First-principles data

| Crystal | Case | Theory | Remark | Hirshfeld atomic spin moment, V [μB] | Total spin moment of the cell [μB] |
|---|---|---|---|---|---|
| single V atom on freestanding 1T-PtSe<sub>2</sub> monolayer with one Se vacancy in the top Se layer | at the saddle point for penetration through the sheet | r²SCAN+rVV10 | the spin state depends on the k-mesh | 2.36 | 1 |
| one V atom on defect-free freestanding single-layer InSe | at its adsorption site | r²SCAN+rVV10 | the spin state depends on the k-mesh | 3.49 | 5 |
| single V atom on freestanding 1T-HfS<sub>2</sub> monolayer with one S vacancy in the top S layer | at the saddle point for penetration through the sheet | r²SCAN+rVV10 | the spin state depends on the k-mesh | 3.25 | 5 |